Computed values

Within B3LYP-D4/C-PCM, the intermediate in the aqueous oxidation of the Ge-Si bond of GeH2(SiH3)-SiH3 (a cluster model of SiGe) by H2O2 (3 further explicit waters, etchant at 1 mol/L, multistep oxidation; at this point: with the bond whole) is found to have a Ge-Si distance (bond to the leaving group) of 2.413 Å. the second transition state in the aqueous cleavage of the Ge-Si bond of Ge(SiH3)(OH)2-SiH3 (a cluster model of SiGe) by water (helped by ethylenediamine) (3 further explicit waters, etchant at 1 mol/L, associative path; at this point: Ge-Si breaks) was studied in B3LYP-D4/C-PCM, where its Ge-Si distance (bond to the leaving group) equals 3.332 Å and its magnitude of the imaginary frequency equals 50 cm-1. the third transition state in the aqueous oxidation of the Ge-Si bond of Ge(GeH3)(SiH3)(OH)-SiH3 (a cluster model of SiGe) by HO2⁻ (3 further explicit waters, etchant at 1 mol/L, multistep oxidation; at this point: Ge-O forms and O-O breaks) was studied in B3LYP-D4/C-PCM, where its Ge-Si distance (bond to the leaving group) equals 4.675 Å, its magnitude of the imaginary frequency equals 354 cm-1, its Ge-O distance (forming bond) equals 2.694 Å and its angle between the forming bond and the bond to the leaving group equals 26 degrees. Within B3LYP-D4/C-PCM, the intermediate in the aqueous oxidation of the Ge-Si bond of GeF3-SiH3 (a cluster model of SiGe) by peracetic acid (3 further explicit waters, etchant at 1 mol/L, multistep oxidation; at this point: with the bond broken and nothing in its place) is found to have a Ge-Si distance (bond to the leaving group) of 6.653 Å.